{"formula": "Y3Pt2AgIn3", "sg": "No. 189", "xc": "MACE-MPA-0 (machine-learned potential)", "GH [GPa]": 37.54, "E_Hill [GPa]": 98.57, "second-order elastic constant C11 [GPa]": 136.4, "second-order elastic constant C12 [GPa]": 53.28, "second-order elastic constant C13 [GPa]": 76.53, "second-order elastic constant C33 [GPa]": 105.1}
{"formula": "Cs3Tl2GaO6", "sg": "No. 12", "xc": "SevenNet-0 (machine-learned potential)", "GH [GPa]": 14.69, "E_Hill [GPa]": 41.21, "mixing energy relative to CsTlO2 and CsGaO2 in the R-3m structure [meV atom⁻¹]": 4.141, "νH": 0.403, "isotropic aggregate VP [km s⁻¹]": 3.447, "isotropic aggregate VS [km s⁻¹]": 1.391}